DFT results

| crystal | symmetry | system | theory | remark | result |
|---|---|---|---|---|---|
| HfMoWN3 | Imm2 | - | HSE06 | - | density of electronic states g(E) within roughly 0.2 eV on either side of the Fermi level 0.380 states/eV per atom |
| Zr4C3O | #166 | - | r²SCAN+D3(BJ)-ATM | - | density of electronic states g(E) within roughly 0.2 eV on either side of the Fermi level 0.320 states/eV per atom |
| MgCd3Se3Te | Pmm2 | -0.5% biaxial strain in the (001) plane | PBEsol | - | density of electronic states g(E) within roughly 0.2 eV on either side of the Fermi level 0.202 states/eV per atom; E_strain 0.491 meV atom⁻¹; mean in-plane stress (negative in compression) -0.570 GPa |
| Ag4Sr | #139 | +1.6% (100) biaxial strain | HSE06 | - | density of electronic states g(E) within roughly 0.2 eV on either side of the Fermi level 0.320 states/eV per atom |
| TiWS2Se2 | #187 | +2.4% (0001) biaxial strain | GFN1-xTB (tight binding) | doubtful: it relaxed to a cell whose proportions differ from the given one's by over 8% | density of electronic states g(E) within roughly 0.2 eV on either side of the Fermi level 0.829 states/eV per atom; E_strain 11.26 meV atom⁻¹; mean in-plane stress (negative in compression) 4.068 GPa |
| Al2CrTa3C2 | #156 | +1% (0001) biaxial strain | HSE06 | - | density of electronic states g(E) within roughly 0.2 eV on either side of the Fermi level 0.280 states/eV per atom; E_strain 3.216 meV atom⁻¹; mean in-plane stress (negative in compression) 3.803 GPa |
| A15 V3Ge | #223 | +2.25% [001]/[110] shear strain | LDA | - | density of electronic states g(E) within roughly 0.2 eV on either side of the Fermi level 1.532 states/eV per atom; E_strain 0.870 meV atom⁻¹; shearing stress (τ) 1.415 GPa |
| TaNiGa | P-62m | +2% biaxial strain in the (0001) plane | r2SCAN | - | density of electronic states g(E) within roughly 0.2 eV on either side of the Fermi level 0.474 states/eV per atom; E_strain 8.009 meV atom⁻¹; mean in-plane stress (negative in compression) 4.325 GPa |
| AlCu | #221 | - | LDA | - | density of electronic states g(E) within roughly 0.2 eV on either side of the Fermi level 0.324 states/eV per atom; average Fermi velocity 8.603 10⁵ m/s |
| Bi2Cd4O | #139 | - | PBEsol | - | density of electronic states g(E) within roughly 0.2 eV on either side of the Fermi level 0.319 states/eV per atom |
| Pd4Cu3Sn2 | C2/m | +2% biaxial strain in the (100) plane | BLYP | - | density of electronic states g(E) within roughly 0.2 eV on either side of the Fermi level 0.293 states/eV per atom |
| In6YLu | #123 | - | LDA (VWN) | doubtful | density of electronic states g(E) within roughly 0.2 eV on either side of the Fermi level 0.400 states/eV per atom |
| CsFeSb | P4/nmm | at 8 GPa | mBEEF | - | density of electronic states g(E) within roughly 0.2 eV on either side of the Fermi level 0.512 states/eV per atom; largest atomic spin magnetic moment 2.753 μB |
| SnPt2S2Se4 | P3m1 | -0.75% uniaxial strain along [0001] | HSE06+D3(BJ) | - | density of electronic states g(E) within roughly 0.2 eV on either side of the Fermi level 0.051 states/eV per atom; E_strain 0.142 meV atom⁻¹; uniaxial stress (+ tensile, − compressive) -0.265 GPa |
| Ba6MgAg | I4/mmm | - | LDA | - | density of electronic states g(E) within roughly 0.2 eV on either side of the Fermi level 1.310 states/eV per atom |
| tantalum(IV) selenide | #166 | - | r²SCAN+D3(BJ) | - | density of electronic states g(E) within roughly 0.2 eV on either side of the Fermi level 0.532 states/eV per atom; average Fermi velocity 5.040 10⁵ m/s |
| Mn4PtFe3 | #47 | - | AM05 | - | density of electronic states g(E) within roughly 0.2 eV on either side of the Fermi level 1.325 states/eV per atom |
| NiVNb2 | #40 | uniaxial [010] strain of -0.8% | HSEsol+SOC | - | density of electronic states g(E) within roughly 0.2 eV on either side of the Fermi level 0.706 states/eV per atom |
| Ni3Ta | #59 | - | r²SCAN+rVV10 | - | density of electronic states g(E) within roughly 0.2 eV on either side of the Fermi level 0.587 states/eV per atom |
| ordered Sn0.4Si0.2Ge0.4 | #160 | +2.4% (0001) biaxial strain | PBEsol | - | density of electronic states g(E) within roughly 0.2 eV on either side of the Fermi level 0.095 states/eV per atom; E_strain 9.985 meV atom⁻¹; mean in-plane stress (negative in compression) 2.498 GPa |
| Hf2GaC | R3m | at 8 GPa | r2SCAN | doubtful: the average over energy may be far from the value at the Fermi level itself, and can even change the other way | density of electronic states g(E) within roughly 0.2 eV on either side of the Fermi level 0.245 states/eV per atom |
| Hf5Mg | #189 | with the lattice vectors of MgAg5 | SCAN | - | density of electronic states g(E) within roughly 0.2 eV on either side of the Fermi level 0.733 states/eV per atom |
| Zn2Pd2AgAu2 | #12 | - | TM | - | density of electronic states g(E) within roughly 0.2 eV on either side of the Fermi level 0.295 states/eV per atom |
| HFeOSe | #6 | -1% (010) biaxial strain | r2SCAN | - | density of electronic states g(E) within roughly 0.2 eV on either side of the Fermi level 0.207 states/eV per atom; largest atomic spin magnetic moment 3.835 μB; E_strain 0.745 meV atom⁻¹; mean in-plane stress (negative in compression) -0.701 GPa |